Calculated properties

[HSE06 hybrid DFT] SrSnWO6 (P312): ΔHf = -2.26 eV atom⁻¹
[optB88-vdW] BaSrMgAs2 (Cmc21) (remark: doubtful: it includes the strain energy of another functional's geometry): ΔHf = -1.18 eV atom⁻¹